Simulation summary

According to PW91, Ti₃V₂Si₃ (P6₃/mcm) (remark: doubtful: the average over energy may be far from the value at the Fermi level itself, and can even change the other way) has an average DOS within approximately ±0.4 eV of the Fermi level of 0.694 states/eV per atom. At the PBE level, neutral interstitial O in NbMoS₂Se₂ (P3m1) ((0001)-oriented, in-plane biaxial strain of -0.8%, supercell size 24 atoms) shows an average DOS within approximately ±0.4 eV of the Fermi level of 0.235 states/eV per atom. At the PW91 level, a sheet of HfTeS2 shows an average DOS within approximately ±0.4 eV of the Fermi level of 0.098 states/eV per atom. According to r2SCAN, a neutral Zr vacancy in Hf2ZrTiN4 (C2/m) (32-atom cell) has an average DOS within approximately ±0.4 eV of the Fermi level of 0.279 states/eV per atom.